At the HSE06 level, a C dangling bond (backed by three C, a C on a Si site of the top layer) with added H near the interface of SiO2 on the polar faces of 4H-SiC (model 4) (d = 1.1 Å into 4H-SiC, interface 1: SiO2/Si-face 4H-SiC(0001)) (remark: one site in one model) shows a net spin polarization N↑ − N↓ in charge state 0 of 0.00 μ_B.

At the r2SCAN-D4/SMD//B3LYP-D4 level, aqueous acid attack by H3O⁺ on cluster-modeled Sc2O3 (ScF2(H2O)-OSc(OH)2(H2O)) with hydrolytic Sc-O bond rupture (3 additional explicit water molecules, 1 M etchant, hydrolysis) (remark: this method missed its lab check; the change with temperature is unreliable; the metal has fewer neighbors than in many solids, so may react far more easily than its film; the metal may hold too few waters; ωB97M-V's barriers on metals are below measured ones; forms with a further bridge, which can be much lower, were left out) shows a log10 of the Eyring rate constant per bond (s⁻¹) at 80 °C and 1 M etchant of 5.6 and a log10 of the Eyring rate constant per bond (s⁻¹) at 160 °C and 1 M etchant of 6.6.